First-principles data

According to MACE-MPA-0 (machine-learned potential), Sn2Ni4Sm (No. 140) has a volume of 16.7 Å³/atom.